Computed values

| Compound | Symmetry | System | Theory | Result | observed |
|---|---|---|---|---|---|
| cubic calcium fluoride | - | - | HSE06 | cell length a 5.468 Å; calculated density 3.173 g/cc; average nearest-neighbor distance 2.368 Å; average distance from Ca to its 8 nearest neighbors 2.368 Å | a = 5.464 Å (298 K), density = 3.18 g/cm³ (natural) |
| Sc2PBi | #194 | 1.5 GPa | r2SCAN | cell length a 3.894 Å; length of lattice vector c 13.54 Å; calculated density 6.164 g/cc; average nearest-neighbor distance 2.741 Å; shortest Bi–neighbor distance in the first coordination shell 2.985 Å; longest Bi bond length in the first coordination shell 2.985 Å | - |
| NaAgF6 | R-3 | -1% uniaxial strain along [1-100] | r2SCAN | cell length a 5.090 Å; length of lattice vector c 14.68 Å; calculated density 3.678 g/cc; average nearest-neighbor distance 1.943 Å; shortest F–neighbor distance in the first coordination shell 1.890 Å; longest F bond length in the first coordination shell 1.890 Å | - |
| 2H-tungsten disulfide | #194 | 1.5 GPa | r2SCAN+D3(BJ) | cell length a 3.157 Å; length of lattice vector c 12.14 Å; calculated density 7.857 g/cc; average nearest-neighbor distance 2.400 Å; shortest S–neighbor distance in the first coordination shell 2.400 Å; longest S bond length in the first coordination shell 2.400 Å | WS2 (2H, P63/mmc) at ambient pressure: a = 3.15, c = 12.27 Å; WS2 (hexagonal, P63/mmc) at ambient pressure: density = 7.6 g/cm³ (298 K) |
| Cd3BeTe3Se | #160 | - | r2SCAN | cell length a 8.828 Å; length of lattice vector c 10.69 Å; calculated density 5.580 g/cc; average nearest-neighbor distance 2.520 Å | - |
| Ag2Ga2S3Te | C2 | +1.5% biaxial strain in the (001) plane | HSE06 | cell length a 12.36 Å; unit-cell parameter b 5.923 Å; length of lattice vector c 5.963 Å; calculated density 4.974 g/cc; average nearest-neighbor distance 2.414 Å; shortest Te–neighbor distance in the first coordination shell 2.595 Å | - |
| Al6PAs2Sb3 | #156 | - | r2SCAN | cell length a 4.155 Å; length of lattice vector c 20.59 Å; calculated density 3.818 g/cc; average nearest-neighbor distance 2.507 Å; shortest As–neighbor distance in the first coordination shell 2.469 Å; longest As bond length in the first coordination shell 2.521 Å | - |
| InB3N4 | #215 | - | r2SCAN | cell length a 4.012 Å; calculated density 5.228 g/cc; average nearest-neighbor distance 1.711 Å; shortest In–neighbor distance in the first coordination shell 1.969 Å; longest In bond length in the first coordination shell 1.969 Å | - |